{"formula": "WSe₂(0001) covered by Ca₂PI(0001)", "xc": "r²SCAN+rVV10", "work of separation [J/m²]": 0.159, "shortest distance across [Å]": 3.83, "interface dipole [eV]": -0.114}